Simulation summary

harmonic transition-state theory on optB88-vdW//rev-vdW-DF2 predicts that the reaction Ru(dmbd)(CO)3* → Ru(dmbd)(CO)2* + CO* on Ru(0001) precovered with 3.8 CO per nm² (1.59 nm² cell, dmbd: 2,3-dimethylbutadiene) (remark: the same calculation in rev-vdW-DF2 missed its lab check on clean surfaces' barriers; may be too fast, as any rise to the separated fragments isn't counted) has a log10(reaction probability per collision from the gas) at 300 °C, site blocking by the layer ignored of 0.0.